Simulation summary

1. Pt3Ni4Cu [I4/mmm], at 15 GPa: PBEsol+SOC (remark: doubtful) net magnetic moment μ 0.11 Bohr magnetons per atom
2. FeMn3Pt3 [P1]: GGA-PBEsol net magnetic moment μ 0.00 Bohr magnetons per atom
3. MnAu3Ga [P2_1/m, monoclinic], spins alternating (010) planes: HSE net magnetic moment μ 0.00 Bohr magnetons per atom
4. BaLaRu2O6 [P4/mmm, tetragonal]: MS2 net magnetic moment μ 0.30 Bohr magnetons per atom
5. TbTlS2 [R-3m]: WC net magnetic moment μ 1.50 Bohr magnetons per atom
6. Mn2CoNi4 [Imm2]: HSE12s net magnetic moment μ 1.88 Bohr magnetons per atom
7. Co4Ni4N [I4/mmm], +2.4% uniaxial strain along [001]: rev-vdW-DF2 net magnetic moment μ 0.79 Bohr magnetons per atom
8. CrBrI2 [Amm2, orthorhombic]: HSE (remark: not the ground state) net magnetic moment μ 0.75 Bohr magnetons per atom